formula & symmetry & case & theory & result & measured \\
\hline
UNi4P2 & P42/mnm & - & r2SCAN & largest atomic moment 1.80 μB; magnetisation 0.00 T; size of the spin polarisation at Fermi level 0.0 %; lead of parallel spins over the best other order -30 meV per magnetic atom & - \\
Cl6 Cs1 Ta1 & Pmn2_1, orthorhombic & - & r2SCAN & density 3.24 g/cm³; energy above competing phases 16 meV/atom; cohesive energy 3.90 eV/atom & - \\
Co1 S1 Sb1 & P2_13, cubic & - & r2SCAN+rVV10 & density 7.21 g/cm³; energy above competing phases 18 meV/atom; cohesive energy 4.01 eV/atom & density = 7.08 g/cm³ (ullmannite type, high-pressure modification, 298 K, X-ray density) \\
Al2 Be3 Eu1 O7 & Cm, monoclinic & - & r2SCAN & volume 9.4 Å³ per atom & - \\
F6 Mg1 Si1 & R-3, rhombohedral & - & HSE06 & volume 11.9 Å³ per atom & - \\
O5 S2 Ti2 Y2 & I4/mmm, tetragonal & - & PBE & formation energy -2.91 eV per atom & - \\
MgZn & Pm-3m & - & r2SCAN & formation energy -0.07 eV per atom & MgZn (phase not stated): formation enthalpy = -17.6 kJ/mol \\
cubic spinel CdCr2O4 & - & element: Cr & PBEsol+U+V (U and V by linear response) & largest moment of an atom by PBEsol+U+V 2.54 μB & - \\
Cr1 Li1 O4 V2 & Cmmm, orthorhombic & - & r2SCAN+U & largest atomic moment 2.43 μB; magnetisation 0.00 T; lead of parallel spins over the best other order -193 meV per magnetic atom & - \\
TmCo2Ir2B4 & P42 & - & PBE & density 11.65 g/cm³; energy above competing phases 18 meV/atom; states at Fermi level 0.32 per eV per atom & - \\
Co2 Na3 Ni1 O6 & C2/m, monoclinic & - & r2SCAN & formation energy -1.52 eV per atom & - \\
Bi1 Ca1 N1 O4 & Cm, monoclinic & - & HSE06 & theoretical least direct gap 3.90 eV; density 5.16 g/cm³; energy above competing phases 67 meV/atom & - \\
Au2CuSn & P63/mmc & - & r2SCAN & shear modulus 14 GPa; Young's modulus 41 GPa & - \\
ZnZrF6 & Fm-3m & - & PBE & theoretical least direct gap 6.42 eV & - \\
Gd2MgZn & P4/mmm & - & PBE & theoretical band gap 0.00 eV & - \\
Cu2 Te1 & P6/mmm, hexagonal & - & r2SCAN & theoretical band gap 0.00 eV & Cu2 Te1 (phase not stated): band gap = 1.04 eV (300 K, indirect) \\